Simulation summary

DFT-r2SCAN gives Sc4RuInGa2 [R-3m] a magnitude of e²qQ/h at the In site of 87.5 MHz, a highest nuclear quadrupole resonance frequency of indium of 14.6 MHz, an electric field gradient (EFG) Vzz at gallium nuclei of 1.55 ×10²¹ V/m², an asymmetry parameter η of the Ga EFG tensor of 0.00, a magnitude of e²qQ/h at the Ga site of 6.41 MHz and a highest nuclear quadrupole resonance frequency of gallium of 3.20 MHz.
DFT-r2SCAN predicts that AuCd3 [P63cm] has a ρλ along the worst axis of 20.0 ×10⁻¹⁶ Ω m².
DFT-r2SCAN gives K4SnAs2F14 [P-1] a mean atoms-in-molecules (AIM) charge on K of 0.91 e, a mean atoms-in-molecules (AIM) charge on Sn of 2.82 e, a mean atoms-in-molecules (AIM) charge on As of 2.07 e and a mean atoms-in-molecules (AIM) charge on F of -0.76 e.
DFT-r2SCAN predicts that Sc5Ga2Te2 [Cmce] has an average Bader volume per Sc atom of 12.9 Å3, an average Bader volume per Ga atom of 29.6 Å3 and an average Bader volume per Te atom of 38.1 Å3.
DFT-r2SCAN gives Ag3Sn [Pm-3m] a colour parameter L* of 84, a CIELAB a* (+ red, − green) of 13, a colour coordinate b* of 2 and a CIELAB chroma C* of 13.
r2SCAN+rVV10 predicts that Fr2PtP2 [Cmcm] has a Pt 5d PDOS per atom integrated over occupied states of 9.0, a VBM-referenced center of mass of the occupied Pt 5d partial DOS of -2.73 eV, a P 3p PDOS per atom integrated over occupied states of 3.9 and a VBM-referenced center of mass of the occupied P 3p partial DOS of -3.00 eV.
r2SCAN+U shifted to the HSE06 gap predicts that Li2CeCoO4 [I-42m] has a long-wavelength limit of the optical refractive index n∞ of 2.23, a high-frequency relative permittivity of 4.99, a real part of the complex refractive index at 589 nm of 2.47, an optical birefringence (λ → ∞) of 0.020, a birefringence Δn at 589 nm of 0.006 and a direct absorption edge (α = 1 μm⁻¹) of 2.62 eV.
r2SCAN+U+rVV10 predicts that MnOF3 [C2/c] has a mean atoms-in-molecules (AIM) charge on Mn of 2.01 e, a mean atoms-in-molecules (AIM) charge on O of 0.01 e and a mean atoms-in-molecules (AIM) charge on F of -0.67 e.
r2SCAN+rVV10 predicts that Sb2As [C2/m] has a Sb 5s contribution to N(EF) in states per eV per Sb atom of 0.055, a Sb 5p contribution to N(EF) in states per eV per Sb atom of 0.35, an As 4s contribution to N(EF) in states per eV per As atom of 0.051 and an As 4p contribution to N(EF) in states per eV per As atom of 0.33.
r2SCAN+rVV10 predicts that C5H3ClN2O2 [P21/c] has an average Bader volume per C atom of 9.5 Å3, an average Bader volume per H atom of 5.7 Å3, an average Bader volume per O atom of 15.8 Å3, an average Bader volume per N atom of 10.7 Å3 and an average Bader volume per Cl atom of 28.2 Å3.
r2SCAN+rVV10 gives C32H28Br2CuN4 [P-1] a nearest-neighbour H–C distance of 1.08 Å, a nearest-neighbour N–C distance of 1.32 Å, a closest C–C contact distance of 1.38 Å, a nearest-neighbour N–Cu distance of 1.94 Å and a nearest-neighbour Cu–Br distance of 2.46 Å.
DFT-r2SCAN gives Cu3Zn [Pm-3m] an elastic modulus c11 of 179 GPa, an elastic modulus c12 of 134 GPa and an elastic modulus c44 of 85.4 GPa.
DFT-HSE06 predicts that Cs3NbTeS3 [R3m] has a calculated direct gap Eg^dir of 3.09 eV, a calculated electronic band gap Eg with SOC included of 2.91 eV and a calculated minimum vertical band gap in the presence of SOC of 2.91 eV.
r2SCAN+rVV10 predicts that C14H20MnN2O10 [P-1] has an elastic modulus c24 of 3.2 GPa, an elastic modulus c25 of -1.6 GPa, an elastic modulus c26 of 1.2 GPa, an elastic modulus c34 of 6.7 GPa, an elastic modulus c35 of -1.5 GPa and an elastic modulus c36 of 0.9 GPa.
DFT-r2SCAN gives Y2Ni2Cu [C2/c] an energy width ΔE of the hyperbolic window of 0.00 eV and an average interband ε₂ between 800 and 2500 nm of 41.
DFT-r2SCAN predicts that Y2PdGa [P4/mmm] has a volume per atom of 22.1 Å3/atom.